C replacing O, plus added H, near the interface of an amorphous HfO2 layer on amorphous In3GaZn2O8, 2.5 Å from interface 1 on the amorphous In3GaZn2O8 side by HSE (remark: one site in one model; shallow levels aren't counted; the passivant doesn't stay bonded at the defect; includes a wider rearrangement of the stack; its depth differs with its charge) → q(E_F = E_VBM), a-In3GaZn2O8 7 e, q at E_F = E_CBM of amorphous In3GaZn2O8 5 e